Computed values

SevenNet-l3i5 (machine-learned potential) gives the (001) surface of MgRuO4 (space group P21/c) (5.0 Å film) a surface energy of 0.72 J/m2.